With MACE-MPA-0+D3(BJ) (machine-learned potential), we obtain for Ca₂SrO₃ [P3̄m1] a formation energy of -3.14 eV/atom. Calculations on Bi₃AgO₆ [P2/m] with r2SCAN meta-GGA yield a formation energy of -0.97 eV/atom. Calculations on Ti4HfC4 [I4/m] with DFT (PBEsol) yield a formation energy of -0.89 eV/atom. Calculations on GaAuZr [P6₃mc] with PET-OMat-S (machine-learned potential) yield a formation energy of -0.62 eV/atom. Calculations on Sc3Hf2ZrP6 [C2/m] with r2SCAN+D3(BJ)+SOC (remark: doubtful: it includes the strain energy of another functional's geometry) yield a formation energy of -1.64 eV/atom. With DFT-LDA, we obtain for CuNiBa₂ [R3m] (remark: doubtful: it includes the strain energy of another functional's geometry) a formation energy of 0.02 eV/atom. Calculations on ScLa₂SbTe₆ [Cm] with optB86b-vdW (remark: doubtful: it includes the strain energy of another functional's geometry) yield a formation energy of -1.05 eV/atom. With PBEsol+D3(BJ), we obtain for AlGa₂P₂Sb [Imm2] (remark: doubtful: it includes the strain energy of another functional's geometry) a formation energy of -0.24 eV/atom. With WC, we obtain for ordered CsNa₀.₅Li₀.₅Te [P4̄m2] a formation energy of -1.04 eV/atom. With r2SCAN meta-GGA, we obtain for Sc2SbSe [R-3m] a formation energy of -1.47 eV/atom. Calculations on MoWTiTa [F4̄3m] with RPA@r2SCAN yield a formation energy of -0.03 eV/atom. Calculations on Cs2ScInTe4 [C2] with DFT-LDA yield a formation energy of -0.94 eV/atom. With vdW-DF3-opt1, we obtain for ordered Au₄Sn₀.₅Si₀.₅ [P4̄2m] a formation energy of 0.06 eV/atom. Calculations on AlIn₂As₂N [Imm2] with r2SCAN meta-GGA yield a formation energy of -0.29 eV/atom. Calculations on Bi₂In₂Te₅ [P3̄m1] with r2SCAN+D3(BJ) yield a formation energy of -0.31 eV/atom. Calculations on TaMo5 [Cmmm] with optB88-vdW yield a formation energy of -0.09 eV/atom. Calculations on copper(II) hexafluorotitanate [Fm3̄m] with MS2 (remark: doubtful: it includes the strain energy of another functional's geometry) yield a formation energy of -2.59 eV/atom. With mBEEF, we obtain for PtTi₆Te₂ [P6̄2m] a formation energy of -0.66 eV/atom. With SCAN+rVV10, we obtain for B₅PAsSb₃ [R3m] (remark: doubtful: it includes the strain energy of another functional's geometry) a formation energy of 0.23 eV/atom. Calculations on In₂ZnCu₂Se₃S₂ [Cm] with r2SCAN+D3(BJ)-ATM yield a formation energy of -0.65 eV/atom. With r2SCAN-L, we obtain for NiAuO₂ [P6₃/mmc] a formation energy of -0.76 eV/atom. With DFT-LDA, we obtain for Ge₂P₂Te₅ [P3̄m1] a formation energy of 0.03 eV/atom. With DFT (PBEsol), we obtain for Ni₂LaBaAs₂ [P3̄m1] a formation energy of -0.93 eV/atom. With DFT-LDA, we obtain for ZnSr₂Te₂F₂ [P4̄m2] a formation energy of -2.53 eV/atom. Calculations on In₇NP₆ [R3m] with HSE06 hybrid DFT (remark: doubtful: it includes the strain energy of another functional's geometry) yield a formation energy of -0.19 eV/atom. With DFT (PBEsol), we obtain for Ti₃O [Cmcm] a formation energy of -1.24 eV/atom. With HSE06 hybrid DFT, we obtain for MgCs₂C₂O₆ [R3̄m] a formation energy of -1.92 eV/atom. Calculations on LiLu2NbO6 [R3] with DFT (PBEsol) yield a formation energy of -3.09 eV/atom. With DFT-LDA, we obtain for ordered In₀.₅Ga₀.₅Te₀.₅S₂.₅ [P1] (remark: doubtful: it includes the strain energy of another functional's geometry) a formation energy of -0.39 eV/atom. Calculations on SnV₄B₂Se [P6̄m2] with DFT (PBEsol) yield a formation energy of -0.47 eV/atom. Calculations on La₂MgSc [Pmm2] with HSE06 hybrid DFT yield a formation energy of 0.06 eV/atom. Calculations on PtRu₂ [P6̄2m] with HSE06 hybrid DFT (remark: doubtful: it includes the strain energy of another functional's geometry) yield a formation energy of 0.11 eV/atom.